DFT-PBEsol run on SrBaF₄ (space group P4/mmm, tetragonal) finished: volume = 17.6 Å³/atom